Simulation summary

Q: What does r2SCAN+U give for CoGeAsO6 (space group C2/c, no. 15)?
A: The electrons per atom (filled shells, Co 3d) is 6.8, the band centre from the valence band top (filled shells, Co 3d) is -4.90 eV, the electrons per atom (filled shells, Ge 4s) is 0.6, the band centre from the valence band top (filled shells, Ge 4s) is -7.86 eV, the electrons per atom (filled shells, Ge 4p) is 0.9 and the band centre from the valence band top (filled shells, Ge 4p) is -4.84 eV.

Q: What does r²SCAN give for Ir3GdB2 (space group P6/mmm, no. 191)?
A: The electrons per atom (filled shells, Gd 5d) is 2.2, the band centre from the Fermi level (filled shells, Gd 5d) is -3.22 eV, the electrons per atom (filled shells, Gd 4f) is 7.1, the band centre from the Fermi level (filled shells, Gd 4f) is -5.23 eV, the electrons per atom (filled shells, Ir 5d) is 7.8 and the band centre from the Fermi level (filled shells, Ir 5d) is -4.08 eV.

Task: estimate the r2SCAN+rVV10 result for C7H11MnN2O4P (space group P21).
Answer: electrons per atom (filled shells, C 2p) 2.7, band centre from the valence band top (filled shells, C 2p) -6.56 eV, electrons per atom (filled shells, P 3p) 1.2, band centre from the valence band top (filled shells, P 3p) -6.64 eV, electrons per atom (filled shells, O 2p) 5.1 and band centre from the valence band top (filled shells, O 2p) -4.78 eV

Task: estimate the r2SCAN+rVV10 result for BaCaSnBr6 (space group P42nm).
Answer: electrons per atom (filled shells, Ba 5p) 6.0, band centre from the valence band top (filled shells, Ba 5p) -11.84 eV, electrons per atom (filled shells, Sn 5s) 2.0, band centre from the valence band top (filled shells, Sn 5s) -4.65 eV, electrons per atom (filled shells, Sn 5p) 1.4 and electrons per atom (filled shells, Br 4p) 5.6

Task: estimate the r²SCAN result for In2Pt9Cr (space group P4/mmm, no. 123).
Answer: electrons per atom (filled shells, In 5p) 2.1 and band centre from the Fermi level (filled shells, In 5p) -4.81 eV

Task: estimate the r2SCAN+rVV10 result for NpLi2Rb2Te4 (space group C2/m, no. 12).
Answer: electrons per atom (filled shells, Rb 4p) 6.0, band centre from the valence band top (filled shells, Rb 4p) -10.85 eV, electrons per atom (filled shells, Np 6d) 2.3, electrons per atom (filled shells, Np 5f) 4.0, band centre from the valence band top (filled shells, Np 5f) -0.81 eV and electrons per atom (filled shells, Te 5s) 1.7

Task: estimate the r²SCAN result for ScCuAuIn (space group F-43m).
Answer: electrons per atom (filled shells, In 5s) 1.3, band centre from the Fermi level (filled shells, In 5s) -6.42 eV, electrons per atom (filled shells, In 5p) 2.8 and band centre from the Fermi level (filled shells, In 5p) -3.21 eV

Task: estimate the r²SCAN result for InPt3Mg3 (space group R-3m, no. 166).
Answer: electrons per atom (filled shells, Pt 5d) 9.4, band centre from the Fermi level (filled shells, Pt 5d) -3.55 eV, electrons per atom (filled shells, In 5s) 1.3, band centre from the Fermi level (filled shells, In 5s) -6.75 eV, electrons per atom (filled shells, In 5p) 2.7 and band centre from the Fermi level (filled shells, In 5p) -3.77 eV

Q: What does r²SCAN give for AuAgMgCa (space group F-43m, no. 216)?
A: The electrons per atom (filled shells, Ag 4d) is 9.9, the band centre from the Fermi level (filled shells, Ag 4d) is -5.15 eV, the electrons per atom (filled shells, Au 5d) is 9.8 and the band centre from the Fermi level (filled shells, Au 5d) is -4.68 eV.

Q: What does r2SCAN+U give for PuAgK2Cl6 (space group P21/c, no. 14)?
A: The electrons per atom (filled shells, K 3p) is 6.0, the band centre from the valence band top (filled shells, K 3p) is -12.84 eV, the electrons per atom (filled shells, Ag 4d) is 9.9, the band centre from the valence band top (filled shells, Ag 4d) is -1.99 eV, the electrons per atom (filled shells, Pu 6d) is 1.8 and the electrons per atom (filled shells, Pu 5f) is 5.2.

Q: What does r²SCAN give for Ga2Pt2PdLa (space group P-3m1, no. 164)?
A: The electrons per atom (filled shells, Pt 5d) is 8.9, the band centre from the Fermi level (filled shells, Pt 5d) is -3.68 eV, the electrons per atom (filled shells, Ga 4s) is 1.2, the band centre from the Fermi level (filled shells, Ga 4s) is -7.05 eV, the electrons per atom (filled shells, Ga 4p) is 2.1 and the band centre from the Fermi level (filled shells, Ga 4p) is -3.70 eV.

Task: estimate the r2SCAN+rVV10 result for Ga4AgSe7 (space group Pmn21, no. 31).
Answer: electrons per atom (filled shells, Ag 4d) 9.8, band centre from the Fermi level (filled shells, Ag 4d) -3.32 eV, electrons per atom (filled shells, Ga 4s) 1.0, band centre from the Fermi level (filled shells, Ga 4s) -7.30 eV, electrons per atom (filled shells, Ga 4p) 1.7 and electrons per atom (filled shells, Se 4p) 4.4